According to HSE06 at r2SCAN's lattice, the (S_O–Sc_Hf) defect complex in monoclinic hafnium(IV) oxide (charge +3, at a 3-fold site of O, C1 symmetry, atom: the defect's S, with 2 O, 1 Sc and 4 Hf as neighbours) has a single-atom (Einstein) wavenumber (stiffest axis, with all other atoms held) of 513 cm-1.
According to RPBE at r2SCAN's lattice, the (Si_Al–Va_N) defect complex in aluminium nitride (charge +1, Cs symmetry, atom: the defect's Si, with 3 N as neighbours) has a single-atom (Einstein) wavenumber (stiffest axis, with all other atoms held) of 462 cm-1.
According to r²SCAN, the N_i defect in gallium monoarsenide (charge -1, Cs symmetry, atom: the defect's N, with 1 As and 2 Ga as neighbours) has a single-atom (Einstein) wavenumber (stiffest axis, with all other atoms held) of 772 cm-1, a single-atom (Einstein) wavenumber (middle axis, with all other atoms held) of 588 cm-1 and a single-atom (Einstein) wavenumber (softest axis, with all other atoms held) of 139 cm-1.
At the r²SCAN level, the (S_O–Zn_Ga) defect complex in β-gallium sesquioxide (charge +3, at a 6-fold site of Ga and a 4-fold site of O, C1 but nearly Cs symmetry, atom: the defect's S, with 2 O, 1 Zn and 1 Ga as neighbours) shows a single-atom (Einstein) wavenumber (stiffest axis, with all other atoms held) of 571 cm-1, a single-atom (Einstein) wavenumber (middle axis, with all other atoms held) of 543 cm-1 and a single-atom (Einstein) wavenumber (softest axis, with all other atoms held) of 396 cm-1.